Computed values

At the HISS level, a regular Si-Si bond with added H and OH near the interface of SiO2 on Si(001) (depth in a-SiO2 = 0.2 Å, relative to interface 2) (remark: one site in one model; a lower structure may be missing; its depth differs with its charge; not checked against measurements) shows a binding energy (positive if bound) relative to a free H atom and a free OH radical (charge 0 before and after) of 5.41 eV, a binding energy (positive if bound) relative to a free H atom and a free OH radical (Fermi level at the VBM of Si) of 5.41 eV, a binding energy (positive if bound) relative to a free H atom and a free OH radical (Fermi level at mid-gap of Si) of 5.41 eV and a binding energy (positive if bound) relative to a free H atom and a free OH radical (Fermi level at the CBM of Si) of 5.41 eV.